Q: What does hybrid DFT (HSE06) give for ScVO3 [Pnma]?
A: The electronic dielectric constant is 5.00, the optical refractive index is 2.24, the birefringence is 0.207, the R (below E_g) is 0.146 and the electronic polarizability α_e is 7.05 Å³ per formula unit.

Task: estimate the hybrid DFT (HSE06) result for BiInAl2S6 [C2/c].
Answer: electronic dielectric constant 6.53, optical refractive index 2.56, birefringence 0.117, R (below E_g) 0.191 and electronic polarizability α_e 35.7 Å³ per formula unit

Q: What does DFT (r2SCAN) give for BaLaF5 [P4/mmm]?
A: The electronic dielectric constant is 2.59, the ε_ionic is 13.9, the optical refractive index is 1.61, the birefringence is 0.021, the R (below E_g) is 0.055 and the electronic polarizability α_e is 9.01 Å³ per formula unit.

Task: estimate the r2SCAN+U and HSE06 result for FeV2O4 [I41/a].
Answer: electronic dielectric constant 5.01, ε_ionic 12.7, optical refractive index 2.24, birefringence 0.001, R (below E_g) 0.146 and electronic polarizability α_e 10.4 Å³ per formula unit